Calculated properties

When Cs2SeCl2Br4 (I4/mmm) is calculated with r2SCAN+D4, the volume is 33.4 Å³/atom.
We ran r2SCAN on Ge6SSe4Te (P3m1) and found that its electron effective mass is 0.25 m_e.
We ran PET-MAD-S 1.6 (machine-learned potential) on CsRb2Ag3As2 (R-3m) (-4.5% (0001) biaxial strain) and found that its energy relative to the unstrained cell is 15.76 meV/atom and its mean in-plane stress, positive in tension is -1.981 GPa.
When anatase-type SnO2 is calculated with r2SCAN+SOC, the theoretical smallest direct gap is 2.543 eV. Experiment gives SnO2 (rutile, P42/mnm) a band gap of 3.5 eV.
We ran SevenNet-0 (machine-learned potential) on MgTi2C (R-3m) and found that its elastic constant C44 is 23.30 GPa, its Poisson's ratio (Hill average) is 0.306, its longitudinal speed of sound in a polycrystal is 6.098 km/s, its transverse speed of sound in a polycrystal is 3.224 km/s and its elastic Debye temperature is 430.6 K.
When Sn2ZnBi2 (I4/mmm) is calculated with PBEsol, the formation energy is 0.23 eV/atom.
When MnHg3Se4 (P-43m) (-0.5% (111) biaxial strain) is calculated with PBEsol, the lattice constant a is 6.033 Å, the density is 7.355 g/cm³, the mean distance to the nearest neighbour is 2.551 Å, the shortest distance from Mn to its first shell of neighbours is 2.487 Å, the longest distance from Mn to its first shell of neighbours is 2.490 Å and the strain normal to the (111) plane is 0.497 %.
We ran HSE06 on CsAlTe2 (Immm) and found that its lattice constant a is 6.571 Å, its lattice constant b is 8.094 Å, its lattice constant c is 13.23 Å, its density is 3.920 g/cm³, its mean distance to the nearest neighbour is 2.927 Å and its shortest distance from Cs to its first shell of neighbours is 3.858 Å.
We ran PET-OMat-S (machine-learned potential) on Zr2MoGe6 (C222) and found that its lowest optical phonon at the zone centre (negative if imaginary) is 92.26 cm⁻¹.
We ran evGW0@r2SCAN on S (P3221) (at 0.5 GPa) and found that its theoretical smallest direct gap is 4.211 eV.
We ran r2SCAN+rVV10 on Sc2FeAlC (P4/mmm) (at 3 GPa) and found that its density of states within about 0.2 eV of the Fermi level is 0.480 states/eV per atom.
When pyrite-type SiN2 (uniaxial strain ∥ [001]: +1.2%) is calculated with GFN1-xTB (tight binding), the theoretical band gap is 6.92 eV.